First-principles data

compound & symmetry & case & method & remark & result \\
\hline
dissociation of adsorbed SiH2 into adsorbed SiH and H on W(110) & - & - & RPBE//rev-vdW-DF2 & - & intrinsic activation energy of the surface step, from the adsorbed reactant 0.03 eV \\
amorphous InGaZnO4 (cooled at 270 K/ps) & - & O atom (bonded to 1 In, 1 Ga and 2 Zn; 3.46 Å from the defect) at interstitial H (charge +1; as a hydroxyl; nearest metals Ga at 2.3 Å, Zn at 2.5 Å, Zn at 2.7 Å, In at 2.8 Å and In at 3.5 Å) & HSE06 on r2SCAN geometries & such values missed their lab check; a learned potential made the glass; includes a lasting rearrangement of the glass & ¹⁷O quadrupole coupling C_Q (eQV_zz/h) 2.53 MHz \\
Bi3Ba & Pm-3m & - & GGA-PBEsol & without dispersion, so weakly bound layers or chains may lie too far apart; the lattice has imaginary phonons at 295 K in one or more functionals & a 5.062 angstrom \\
SiClF* → SiF* + Cl* on the Si-terminated tetragonal WSi2(112) surface & - & - & r2SCAN+rVV10//rev-vdW-DF2 & the same calculation in rev-vdW-DF2 missed its lab check & intrinsic activation energy of the surface step, from the adsorbed reactant 0.37 eV \\
bare α-Al2O3(0001) & - & etch step *Al + *OH + HBr(g) → *Al-Br + H2O(g) (HBr turning OH into H2O; once the site has reacted with 1 HBr), 1.37 nm² cell & HSE06-D3(BJ)//r2SCAN+rVV10 & - & E_LUMO of the reacted slab (E_vac = 0, any gas product removed) -2.53 eV \\
amorphous Al2O3/amorphous InGa3Zn2O8 heterostructure & - & O atom (bonded to 3 Al at 1.74 to 1.89 Å; 2.5 Å from the defect's centre; 5.1 Å into the amorphous Al2O3 from the interface) at an O vacancy (charge 0; 5.2 Å into the amorphous Al2O3 from the interface) in a stack & PBEsol ΔSCF on HSE06 geometries & atoms' shifts narrowly missed their lab check; one small model of the interface & ΔE_B(O 1s) relative to the same atom in the defect-free system -0.06 eV; O 1s binding-energy shift excluding final-state screening, vs. the same atom with no defect 0.25 eV; final-state term of ΔE_B(O 1s) relative to the same atom in the defect-free model -0.31 eV \\
free-standing (101) slab of tetragonal (P42/nmc) HfO2 with 5 cation layers & - & reference cell for hkl: 3.6 × 3.6 × 5.2 Å, adsorbate loading per face: 3 HCl per 45 Å² & one-shot HSE06 on r2SCAN+rVV10 orbitals and geometries & not checked against measurements; it may have no barrier to the lower form; some molecules are loosely bound and turn easily; sensitive to the arrangement of H; only metastable; the k-mesh can miss a band edge & EA (bulk band edge, mean of both faces) 2.88 eV \\
amorphous In-Ga-Zn-O (In:Ga:Zn = 1:2:1) & - & O atom (neighbours Ga at 1.87 Å (which has 5 O), Zn at 1.92 Å (4 O), In at 2.04 Å (5 O); 2.71 Å from the defect) at an O vacancy (charge 0; the missing O was bonded to 1 In and 2 Ga; nearest metals In at 1.6 Å, Ga at 1.7 Å, Ga at 2.1 Å, Ga at 3.5 Å and Ga at 3.7 Å) & r2SCAN with a full core hole & such values missed their lab check; a learned potential made the glass & O K-edge XAS onset shift vs. the same atom in the defect-free structure -0.77 eV; O K-edge absorption centroid shift relative to the same atom without the defect 0.75 eV \\
CrO2Cl2 on an otherwise clean Cu(111) surface & - & non-dissociative adsorption, θ = 1.14 nm⁻² & r2SCAN+rVV10 & this method missed its lab check & binding energy to the surface (negative if bound) -2.94 eV \\
O atom elimination from MoO2Cl(NH2) upon gas-phase electron capture to leave the MoOCl(NH2)⁻ anion & - & - & PBE0-D3(BJ)//ωB97X-D3(BJ) & not checked against measurements & thermochemical threshold E_th(0 K) 4.89 eV \\
AlN (aluminium nitride) & - & (H_i + N_i) complex, charge +1, spin 1/2, about C1 symmetry, nucleus: Al with 4 N at 1.83 to 1.90 Å, 2.66 Å from the atom with the most spin & r2SCAN on HSE06 geometries & - & e²qQ/h of ²⁷Al 12.4 MHz; spin-up minus spin-down electron count in the atom's Voronoi cell 0.018 electrons \\
elementary step RuH2(PF3)3* + * → RuH2(PF3)2* + PF3* on Ru(0001) & - & - & rev-vdW-DF2 & an earlier saddle may be higher & TS Ru···F distance (bond cleavage) 2.69 angstrom; rigid-slab imaginary frequency at the first-order saddle point, given as a positive number 23 cm-1; q_ads(TS), net Bader charge -0.34 e; ZPE(TS) − ZPE(reactant state) 0.02 eV \\
the reaction SiF2* → SiF* + F* on Si-terminated NiSi2(111) & - & - & RPBE//rev-vdW-DF2 & - & intrinsic activation energy of the surface step, from the adsorbed reactant 0.71 eV; saddle-point energy with respect to the gaseous reactant -0.38 eV \\
amorphous In-Ga-Zn-O (In:Ga:Zn = 5:1:3) & - & In atom (bonded to 6 O; 2.69 Å from the defect) (the higher in shift of 2 such) at interstitial H (charge +1; as a hydroxyl; nearest metals Zn at 2.2 Å, Ga at 2.5 Å, In at 2.7 Å, In at 2.7 Å and In at 2.7 Å) & r²SCAN & not checked against measurements; a learned potential made the glass; the structure isn't a minimum in HSE06; without the cell's charged background, about 0.2 eV higher per unit of positive charge; with the core hole its sign may differ & initial-state contribution to the In 1s binding energy shift from the average over In atoms in the defect-free film 0.48 eV; In 1s binding energy shift in the initial-state approximation, relative to the same atom without the defect 0.10 eV \\
antipolar Pbca phase of ZrO2 with 3.12% of the cations replaced by Gd, another 3.12% by Sc and 1.56% of the O atoms removed for charge compensation & - & no applied stress, one SQS realization with cell contents Zr30GdScO63 & r2SCAN+rVV10 & - & effective coordination number of Gd 6.0; average bond distance of Gd to its bonded neighbors 2.287 angstrom; effective coordination number of Zr 6.7; average bond distance of Zr to its bonded neighbors 2.146 angstrom; effective coordination number of Sc 6.8; average bond distance of Sc to its bonded neighbors 2.171 angstrom \\
an adlayer of CH3 on Si-terminated IrSi(011) (axes b < a < c) & - & 1.57 nm² cell & rev-vdW-DF2 & not checked against measurements; the surface itself rearranges; a forced packing, past saturation & average chemisorption or physisorption energy per adsorbate at 12.7 per nm², negative if bound -1.49 eV \\
Ni2CaP2 & I4/mmm & - & HSE & not checked against measurements & ballistic conductance per unit area across the (001) plane 0.635 ×10¹⁵ S/m²; ballistic conductance per unit area across the (100) plane 0.579 ×10¹⁵ S/m²; ballistic conductance per unit area across the (110) plane 0.568 ×10¹⁵ S/m²; ballistic conductance per unit area across the (101) plane 0.590 ×10¹⁵ S/m²; ballistic conductance per unit area across the (111) plane 0.572 ×10¹⁵ S/m²; average Sharvin conductance per unit area over all plane orientations 0.600 ×10¹⁵ S/m² \\
α-quartz silicon(IV) oxide & P3221 & Ir_i, charge +1, spin 1, about C2 symmetry, nucleus: O with 2 Si at 1.61 to 1.62 Å, 3.59 Å from the atom with the most spin, mean of 2 alike & r2SCAN on HSE06 geometries & - & ¹⁷O C_Q -5.10 MHz; spin-up minus spin-down electron count in the atom's Voronoi cell 0.003 electrons \\
initially bare Ag(100), after adsorbing 9.0 Br per nm² & - & removal of one surface atom as AgBr(g), 1.33 nm² cell & r2SCAN+rVV10 & not checked against measurements; a rebuilt layer, which a real surface needn't reach; an upper bound & E_removal (easiest site found, any ligands from the surface) 2.40 eV \\
isolated Pd⁰–I⁰ atom pair & - & sign convention: + for a positive I end, state: lowest found & scalar-relativistic r2SCAN & - & dipole moment at R = 1.4 Å -0.99 D; dipole moment at R = 1.5 Å -1.36 D; dipole moment at R = 1.6 Å -1.57 D; dipole moment at R = 1.8 Å -1.78 D; dipole moment at R = 2 Å -1.97 D; dipole moment at R = 2.2 Å -2.30 D \\
gaseous Ir(MeCp)(CO) & - & name: carbonyl(methylcyclopentadienyl)iridium & binary-encounter-Bethe (BEB) theory on Hartree-Fock orbitals with an ωB97M-V threshold & not checked against measurements; Hartree-Fock's electronic state may differ from DFT's; a ground state's spin is unsure & σ_max (total electron-impact ionization) 21.3 Å²; electron kinetic energy at the ionisation cross-section peak (E_peak) 78 eV \\
Cu single atom + V_Se(top) + V_Se(bottom), nearest pair, in free-standing 1T-PtSe2 monolayer & - & - & HSE06+rVV10 on r2SCAN+rVV10 geometries & not checked against measurements; may not be converged; leaving the opening costs more & penetration barrier through the sheet from the landing site 1.01 eV \\
Cl on O's site in amorphous In-Ga oxide (In:Ga = 3:1) & - & mean over sites, Fermi level at the conduction band minimum, against ½Cl2 and ½O2 & r²SCAN & a learned potential made the glass; not checked against measurements; the sites that gave a value needn't be typical; some sites trap no further electrons; some of its traps are shallow in r2SCAN, and may ionise in a larger cell & formation energy of the defect in the -1 charge state 3.83 eV \\
the reaction Al(CH3CH(CH2)CH3)(iPr-amd)* → Al(iPr-amd)* + CH3CH(CH2)CH3* on Al/Co-terminated CoAl(110) & - & iPr-amd: N,N'-diisopropylacetamidinate & r2SCAN+rVV10//rev-vdW-DF2 & this method puts whole depositions too far uphill; the slab's lower magnetic state isn't used & reaction energy at infinite separation of the adsorbed species -0.54 eV \\
P21/c ZrO2 co-doped with 6.25% Y and 6.25% Sc on the cation sublattice, charge-compensated by vacancies on 3.12% of O sites & - & no applied stress, one SQS realization with cell contents Zr28Y2Sc2O62 & HSE & not checked against measurements & ⟨ε_∞⟩ 4.37 \\
gas-phase reaction Mo(N(CH3)2)4 + cyclo[CH2SiH2CH2SiH2] → Mo(CH2SiH2CH2SiH2N(CH3)2)(N(CH3)2)3 & - & second reactant: a molecular model of a carbosilane ring of two Si; surface modeled: a low-k organosilicate & transition-state theory with Eckart tunneling on ωB97M-V//ωB97X-D3(BJ) & not checked against measurements; another of the model's groups binds in the highest saddle, which may lie too low & log10 of the reaction efficiency k/k_coll at 100 °C in the high-pressure limit -15.0; log10 of the reaction efficiency k/k_coll at 200 °C in the high-pressure limit -13.3; log10 of the reaction efficiency k/k_coll at 300 °C in the high-pressure limit -12.2; log10 of the reaction efficiency k/k_coll at 400 °C in the high-pressure limit -11.3 \\
amorphous In-Ga-Zn-O (In:Ga:Zn = 1:3:6) & - & O atom (neighbours Zn at 1.82 Å (which has 4 O), Ga at 1.82 Å (4 O), Zn at 1.94 Å (4 O); 3.88 Å from the defect) at an O vacancy holding one H (charge -1; as H on metal; the missing O was bonded to 1 In, 2 Ga and 1 Zn; nearest metals Ga at 1.7 Å, Ga at 1.7 Å, Zn at 1.9 Å, In at 2.6 Å and Ga at 3.2 Å) & LAK ΔSCF on r2SCAN geometries & not checked against measurements; a learned potential made the glass; metals trap two of the electrons, and in HSE06 such forms are almost never as stable as charge +1; without the cell's charged background, about 0.2 eV higher per unit of positive charge & O 1s chemical shift in binding energy, referenced to the average of all O sites in the defect-free film -0.37 eV \\
wurtzite GaN with Sc on 16.7% of the cation sites & - & (0001) film at -1% biaxial strain, one quasi-random Ga40Sc8N48 cell, lowest unconstrained path found for polarization reversal in 48 formula units & GGA-PBEsol & not checked against measurements & polarisation switching barrier 102.3 meV per formula unit \\
asymmetric 52.2° grain boundary (3 -4 0)/(2 -11 10) (Σ75) in CsCl-type RuAl & - & - & RPBE & not checked against measurements & grain boundary energy (γ_gb) 1.5 J/m^2 \\
Ga3Zr2 & Fdd2 & r2SCAN cell and atomic positions, with b > a > c & LAK + Boltzmann transport with a constant mean free path & the same calculation in r2SCAN missed its lab check & ordinary low-field Hall coefficient R_H for B ∥ a at 295 K (negative for electrons) 3.27 ×10⁻¹⁰ m³/C; ordinary R_H at 295 K (H ∥ b, low-field limit, negative if electron-like) 1.29 ×10⁻¹⁰ m³/C; low-field ordinary Hall coeff. (295 K, B ∥ c, n-type negative) 9.06 ×10⁻¹⁰ m³/C; direction-averaged ordinary low-field Hall coefficient R_H at 295 K (negative for electrons) 4.54 ×10⁻¹⁰ m³/C \\
Si0.5Ge0.5(100)-(2×1), with one H on each dimer atom & - & recoil ejection of SiH from the surface, kick along the outward normal to the group SiH as a whole, which has 3 Si-Ge bonds to the surface and whose Si lies 1.47 Å below the highest atom, 1.22 nm² cell at 0 K, one trajectory after a recoil of 8.318 eV & r2SCAN molecular dynamics & - & normal kinetic energy of SiH at 86.1 fs 0.97 eV; normal kinetic energy of SiH at 107.34 fs 0.56 eV; normal kinetic energy of SiH at 138.43 fs 0.34 eV \\
the gas-phase dissociation 2-C4F8 → CF3CFCFCF2 + F & - & parent molecule: (E)-octafluoro-2-butene & PBE0-D3(BJ)//ωB97X-D3(BJ) & not checked against measurements & bond cleavage energy at 0 K 4.62 eV \\